formula; symmetry; case; observed; theory; result
Mn4Si7; P-4c2; -; density 5.186 g/cm³ (tetragonal Mn4Si7 type); r²SCAN; "density 5.39 g/cm3; E_compound − E_competing phases 18 meV atom⁻¹; cohesive energy per atom 4.39 eV atom⁻¹"
Sr3Ca3Mn5TiO18; P3; -; -; r2SCAN+U; "density 5.09 g/cm3; E_compound − E_competing phases 35 meV atom⁻¹"
Lu4Mn4B13C3; Pm; -; -; r²SCAN; "density 8.36 g/cm3; E_compound − E_competing phases 60 meV atom⁻¹; cohesive energy per atom 6.12 eV atom⁻¹; DOS(EF) 0.21 per eV per atom"
CaNiSi; Pnma; -; -; GGA-PBEsol; "density 4.25 g/cm3; E_compound − E_competing phases 56 meV atom⁻¹; DOS(EF) 0.58 per eV per atom"
Ga5O7; Pc; -; -; r²SCAN; "density 5.21 g/cm3; E_compound − E_competing phases 78 meV atom⁻¹; cohesive energy per atom 4.80 eV atom⁻¹"
Mn2InSbO6; R3; -; -; r2SCAN+U; density 6.08 g/cm3
La10Mg5Ga2Ge3O29; P1; -; -; r2SCANh; "density 6.59 g/cm3; E_compound − E_competing phases 34 meV atom⁻¹"
Co2MnN3; I-4m2; -; -; r²SCAN; "density 5.93 g/cm3; E_compound − E_competing phases 93 meV atom⁻¹; cohesive energy per atom 4.62 eV atom⁻¹; DOS(EF) 0.43 per eV per atom"
fluorite-type PtAl2; Fm-3m; -; density 7.963 g/cm³ (X-ray); r²SCAN; "density 8.04 g/cm3; cohesive energy per atom 5.25 eV atom⁻¹; DOS(EF) 0.38 per eV per atom"
Rh2In3; P-3m1; -; -; GGA-PBEsol; "density 9.69 g/cm3; E_compound − E_competing phases 28 meV atom⁻¹; DOS(EF) 0.67 per eV per atom"
Li4HgTeO6; C2; -; -; r²SCAN; "density 6.02 g/cm3; E_compound − E_competing phases 65 meV atom⁻¹; cohesive energy per atom 3.77 eV atom⁻¹"
Mg2Ti3Pt23; R-3m; -; -; r²SCAN; "density 18.33 g/cm3; E_compound − E_competing phases 44 meV atom⁻¹; cohesive energy per atom 5.88 eV atom⁻¹; DOS(EF) 0.91 per eV per atom"
Hf6PdZn; Pm-3; -; -; r2SCAN+rVV10; "density 13.17 g/cm3; E_compound − E_competing phases 137 meV atom⁻¹; cohesive energy per atom 5.92 eV atom⁻¹; DOS(EF) 1.17 per eV per atom"
CsVO2(SO4); Pbcm; -; -; r²SCAN; "density 3.52 g/cm3; E_compound − E_competing phases -26 meV atom⁻¹; cohesive energy per atom 4.92 eV atom⁻¹"
BiCu2SbS4; Cm; -; -; r2SCAN+rVV10; "density 5.75 g/cm3; E_compound − E_competing phases 49 meV atom⁻¹; cohesive energy per atom 3.56 eV atom⁻¹"
TlTmHfSe4; P-1; -; -; r2SCAN+rVV10; "density 6.95 g/cm3; E_compound − E_competing phases 26 meV atom⁻¹"
Tl2Mg12Cd4InAlSe18; Pm; -; -; SCAN; density 4.39 g/cm3
Sc6Al4N3; P4/mmm; -; -; r²SCAN; "density 3.48 g/cm3; E_compound − E_competing phases 69 meV atom⁻¹; cohesive energy per atom 5.29 eV atom⁻¹; DOS(EF) 0.28 per eV per atom"
ReIrSi2; P21; -; -; r²SCAN; "density 13.17 g/cm3; E_compound − E_competing phases 105 meV atom⁻¹; cohesive energy per atom 6.43 eV atom⁻¹; DOS(EF) 0.09 per eV per atom"
CsYH4; P4/mbm; -; -; r²SCAN; "density 3.02 g/cm3; E_compound − E_competing phases 199 meV atom⁻¹; cohesive energy per atom 2.72 eV atom⁻¹"
CdSiP2; Pna2_1; -; CdSiP2 (chalcopyrite, I-42d): density 3.97 g/cm³ (pycnometric); r²SCAN; "density 3.94 g/cm3; E_compound − E_competing phases -111 meV atom⁻¹; cohesive energy per atom 3.41 eV atom⁻¹"
TlPaO3; Pm-3m; -; -; r²SCAN; "density 9.57 g/cm3; E_compound − E_competing phases -44 meV atom⁻¹; cohesive energy per atom 6.34 eV atom⁻¹"
Li2BaMg2SiTe2; R-3m; -; -; r²SCAN; "density 3.68 g/cm3; E_compound − E_competing phases 71 meV atom⁻¹; cohesive energy per atom 3.21 eV atom⁻¹"
Li5TiN3; Pmm2; non-spin-polarized; Li5TiN3 (cubic, Ia-3): density 2.42 g/cm³ (X-ray); r²SCAN; "density 2.37 g/cm3; cohesive energy per atom 3.88 eV atom⁻¹"